Computed values

compound & functional & electron barrier from the first layer into the second [eV] & hole barrier from the first layer into the second [eV] & calculated first layer's gap [eV] & calculated second layer's gap [eV] \\
\hline
interface of In$_{0.6875}$Al$_{0.25}$Ga$_{0.0625}$As$_{0.5625}$P$_{0.4375}$ with In$_{0.5}$Ga$_{0.5}$As$_{0.8125}$P$_{0.1875}$ grown on InP(001) & HSE06+SOC & -0.251 & -0.261 & 1.301 & 0.789 \\